First-principles data

DFT (r2SCAN) predicts that an additional O atom in a-Ta39Al14N47 (in one cell, at the highest saddle of the easiest endless path, with nearby atoms Ta 2.01, Ta 2.03, Ta 2.11, Ta 2.45 Å away) (remark: a learned potential made the glass) has an imaginary vibrational frequency of O in the fixed host, lowest of three modes of 187 cm^-1, a second-highest of the three vibrational frequencies of O in the frozen host of 420 cm^-1 and an O vib. freq. (highest of 3, fixed host) of 729 cm^-1.